Simulation summary

When the (0 0 1) surface plane of monoclinic CuZrF$_{6}$ (space group C2/m) (12.4-Å-thick slab) is calculated with PBEsol+U, the largest local magnetic moment (spin contribution) is 0.831 Bohr magnetons. We ran AK13 on monoclinic BaRuO$_{4}$F (space group C2/m) and found that its largest local magnetic moment (spin contribution) is 0.540 Bohr magnetons. We ran PBEsol on the (1 0 0) surface plane of zircon-type YbVO$_{4}$ (7.0-Å-thick slab) (remark: 4f levels left out; 4f moments left out) and found that its largest local magnetic moment (spin contribution) is 0.000 Bohr magnetons. When the (11-20) surface of LaMnSbO6 (space group P312) (10.2 Å film) is calculated with TASK, the largest local magnetic moment (spin contribution) is 3.063 Bohr magnetons.